ωB97X-D3(BJ) run on gaseous Pb(OH)3⁻, singlet, anion of: trihydroxolead finished: center-to-ligand Pb-O separation = 2.175 Å, O-Pb-O bond angle = 92 deg